RbClF in I4/mmm | TPSS | calculated minimum direct band gap: 3.476 eV